N migrating along C-O-Si⁴⁺ (C substituting for Si⁴⁺) in amorphous SiO2 (model B, across 2, Si-O-Si bond angle 117°)
functional: HSE06 (VASP, on a learned potential's structure)
formation energy E_f relative to the atom in bulk crystalline Si: 2.41 eV

substitutional P on Si site 2 of plane 3, with 4 Si nearest neighbors, in sample 2 of an amorphous Zr0.50Si0.50 contact to Si
functional: r²SCAN
change in volume relative to the undoped structure: -5.82 Å^3
remaining energy difference once the dopant is removed: 0.11 eV
unsigned residual change in volume following dopant removal: 7.6 Å^3

B(OH) insertion into H3Ge-OH
functional: CCSD(T) at the basis limit
insertion activation energy ΔE‡: 22.38 kJ/mol
ΔrE: -321.09 kJ/mol

Sn-doped a-Ti0.50Si0.50/Si contact (wide sample 4, dopant on Si site 22 in the film, next to 8 Ti + 2 Si)
functional: r2SCAN (VASP, relaxed, k points: 3, spin orbit: False)
bulk-to-site segregation energy: 0.57 eV
change in electron Schottky barrier height: -0.007 eV
change in volume relative to the undoped structure: 5.34 Å^3

Cu Σ17(530) GB with S substituted for Cu at the loose site
functional: r²SCAN
excess free volume: 0.787 Å
specific resistance AR: 0.543 fΩ m²

O hopping along Si⁰-Si²⁺-O at a Si(001)/SiO2 interface, model A (entry 35: Si-Si 2.37 Å, Si-O-Si 142°) with charge +1
functional: HSE
Em: 6.56 eV

Σ11(113) Co grain boundary with B segregated to interstitial site 1
functional: r2SCAN (our DFT code, mesh ang: 32, transmission mesh ang: 130)
specific resistance AR: 0.578 fΩ m²

Sb substituting for Ge in plane 3 at the interface of amorphous Ti0.33(Si,Ge)0.67 on Si0.5Ge0.5 (site 4, with 1 Ti, 1 Ge and 3 Si neighbors, sample 4)
functional: r²SCAN
change in volume relative to the undoped structure: 4.55 Å^3
remaining energy difference once the dopant is removed: 0.0016 eV
unsigned residual change in volume following dopant removal: 0.17 Å^3

O2/Co(0001) (clean surface)
functional: r2SCAN (our DFT code)
O2 dissociation barrier: 0.00 eV
O2 dissociative chemisorption energy: -5.25 eV
φ of the starting surface before O2 is added: 5.07 eV

Ge hopping along Si¹⁺-O-C(for Si²⁺) at a Si(110)/SiO2 interface, model A (across 10: Si-O-Si 139°) at +4.2% strain
functional: HSE06 (VASP, on a learned potential's structure)
Em: 1.84 eV

Se diffusion along Si⁴⁺–N_O–Si⁴⁺ in a-SiO2 (model B, crossing 1, ∠Si–O–Si = 114°) at strain ε = -2.1%
functional: r2SCAN (VASP, on a learned potential's structure, repeats: 2x1x1, spin orbit: False)
Em: 0.51 eV

Ga for Si in plane 1 (site 5, with 2 Ti and 3 Si as neighbours) at a contact of amorphous Ti0.50Si0.50 on Si, wide sample 9
functional: r2SCAN (VASP, unrelaxed)
bulk-to-site segregation energy: -1.04 eV
change in electron Schottky barrier height: 0.061 eV

chemisorbed O on 1 ML Ir/Pt(111) strained by -3%
functional: r2SCAN (our DFT code)
O adsorption energy at 1/4 ML coverage: -2.11 eV
E_ads(O) from 1/4 to 1/2 ML: -1.75 eV

oxygen on a monolayer of Pt on Ru(0001), after 1 L of O2 at 700 K
functional: the mean of r2SCAN and BEEF-vdW
Ead of the most recently adsorbed O atoms: -0.37 eV
adsorption energy averaged over all adsorbed O atoms: -0.31 eV

substitutional B on Si site 3 of plane 3, with 4 Si nearest neighbors, in sample 7 of an amorphous Ti0.50Si0.50 contact to Si
functional: HSE06 + SOC
bulk-to-site segregation energy: -0.5 eV
change in electron Schottky barrier height: 0.479 eV

Mo Σ17(410) grain boundary
functional: r2SCAN (VASP, on a learned potential's structure, cutoff ev: 450, mesh ang: 45, semicore: True)
γGB: 2.172 J m⁻²

GeH2 insertion into H3Si-SiH3
functional: MP2 (PySCF, basis: jun-cc-pV(Q+d)Z)
ΔrE: -194.94 kJ/mol

HF + H3Si-OSiH3 reaction
functional: CCSD(T) (Psi4, jul-cc-pV(D+d)Z)
ΔE‡: 0.786 eV
ΔE_rxn: -0.285 eV

O adlayer on a monolayer Ir film atop Pt on the Os(0001) substrate
functional: r2SCAN (VASP, four layers)
O adsorption energy at 1/4 ML coverage: -2.21 eV

C_Si defect coordinated to 1 Ti and 4 Si at site 4 in plane 2 of Si/a-Ti0.50Si0.50 junction sample 7
functional: r²SCAN
change in volume relative to the undoped structure: -3.35 Å^3
remaining energy difference once the dopant is removed: 0.012 eV
unsigned residual change in volume following dopant removal: 2.7 Å^3

H3Si-OH
functional: CCSD(T) at the basis limit
BDE(Si–O): 5.320 eV
F-atom reaction energy: -1.211 eV
energy change on reaction with one CF radical: -2.237 eV

oxygen adsorbed on Cu(111) after dosing 10 L O2 at 450 K
functional: kinetic Monte Carlo on the mean of r2SCAN and BEEF-vdW
remark: a bulk oxide is more stable; a saddle wasn't confirmed
surface coverage of O atoms: 0.17 ML

oxygen on a monolayer of Ru on Os on Ru(0001) at -2.5% strain
functional: RPA (GPAW, free layers: 2, layers: 4, spin orbit: False)
differential O adsorption energy from 1/2 to 1 ML: -1.26 eV

Σ5(310) grain boundary of Cu doped interstitially with C at site 2
functional: r²SCAN
mean segregation energy ΔE_seg per point defect: -0.69 eV
excess free volume: 0.431 Å

adsorbed oxygen on a single-layer Zn skin on Ru(0001)
functional: BEEF-vdW (VASP, free layers: 3, k points: 12, layers: 6)
O adsorption energy at 1/4 ML coverage: -1.82 eV
ν⊥(O) at 1/4 ML: 407 cm⁻¹

a Σ13(510) grain boundary in Mo with C in hole 1 and C for its tight atom
functional: r2SCAN (VASP, on a learned potential's structure, cutoff ev: 450, mesh ang: 32, semicore: True)
mean segregation energy ΔE_seg per point defect: -1.51 eV
γGB: 0.0600 J m⁻²

Co Σ5(100) twist boundary co-doped with F (interstitial site 3), N (spacious substitutional site) and B (tight substitutional site)
functional: r2SCAN (our DFT code, mesh ang: 32)
mean segregation energy ΔE_seg per point defect: -1.31 eV

germanium diffusing by the O-Si⁴⁺-O route where SiO2 meets the Si(001) substrate (interface model A, around site 17, Si-O-Si bridging angles 142° and 165°)
functional: HSE06 (VASP, on relaxed structures, arrangements: 3, test path: True)
Em: 0.85 eV

O/Fe(110) at +0.5% strain
functional: r2SCAN (VASP, four layers)
O adsorption energy at 1/4 ML coverage: -3.68 eV
change in surface work function upon adsorption of 1/4 ML: 0.44 eV

Al for Si in the film (site 1, with 4 Ti and 3 Si as neighbours) at a contact of amorphous Ti0.50Si0.50 on Si, sample 3
functional: HSE06 + SOC
bulk-to-site segregation energy: -1.29 eV
change in electron Schottky barrier height: 0.029 eV

chemisorbed O on 1 ML Pt/Pd(111) strained by +2%
functional: BEEF-vdW (Quantum ESPRESSO, free layers: 2, k points: 12, layers: 4)
differential O adsorption energy from 1/2 to 1 ML: 0.34 eV

Σ5(210) grain boundary of Rh doped interstitially with S at site 1
functional: r2SCAN (VASP, on a learned potential's structure, coarse mesh)
mean segregation energy ΔE_seg per point defect: -1.93 eV